Calculated properties

Crystal & Symmetry & Case & Method & Lowest q = 0 optical phonon frequency ν_opt (minus sign if imaginary) [cm⁻¹] \\
\hline
Cs2ClBr & P4/mmm & +1.2% biaxial strain in the (001) plane & PET-OMAD-S (machine-learned potential) & 34.54 \\